DFT results

We ran PBE on Al substituting for Si (site 2 of 2) in Mg4SnSi3N8 (space group C2) (1 in 6) and found that its net spin magnetization integrated over the cell is 0.941 μB and its maximum site-projected spin moment is 0.077 μB.
When a phosphorus dopant on a sulfur site ($\mathrm{P_{S}}$) (site 2 of 4) in ordered In$_{0.25}$Ga$_{0.75}$S (space group P3m1, trigonal) (1 of 16 replaced) is calculated with r2SCAN+D3(BJ), the net spin magnetization integrated over the cell is 1.001 μB and the maximum site-projected spin moment is 0.187 μB.
We ran r2SCAN on the neutral zinc vacancy ($\mathrm{V_{Zn}}$) in ordered Mg$_{0.5}$Hg$_{0.25}$Zn$_{0.25}$O (space group Amm2, orthorhombic) (32-atom supercell) and found that its net spin magnetization integrated over the cell is 2 μB and its maximum site-projected spin moment is 0.336 μB.
When an arsenic dopant on an oxygen site ($\mathrm{As_{O}}$) in O$_{3}$Sc$_{2}$ (space group R-3c, rhombohedral) (1 of 24 replaced) is calculated with r2SCAN, the net spin magnetization integrated over the cell is 1 μB and the maximum site-projected spin moment is 0.324 μB.
We ran r2SCAN+D4 on a neutral N vacancy in zinc-blende GaN (space group F-43m) (32-atom cell) (remark: doubtful) and found that its net spin magnetization integrated over the cell is 0.333 μB and its maximum site-projected spin moment is 0.009 μB.
When the neutral nitrogen vacancy ($\mathrm{V_{N}}$) (next to 4 Sc and 2 Y) in N$_{5}$Sc$_{4}$Y (space group C2/m, monoclinic) (50-atom supercell) is calculated with r2SCAN (remark: doubtful), the net spin magnetization integrated over the cell is 0.000 μB and the maximum site-projected spin moment is 0.000 μB.
We ran PBE on the neutral nitrogen vacancy ($\mathrm{V_{N}}$) (next to 1 Ge and 3 Sn) in ordered Ge$_{0.5}$Sn$_{2.5}$N$_{4}$ (space group F-43m, cubic) (28-atom supercell) (remark: doubtful) and found that its net spin magnetization integrated over the cell is 0.435 μB and its maximum site-projected spin moment is 0.102 μB.
We ran PBEsol on a neutral Zn vacancy in Mg3ZnS3O (space group Amm2) (32-atom cell) and found that its net spin magnetization integrated over the cell is 0.002 μB and its maximum site-projected spin moment is 0.000 μB.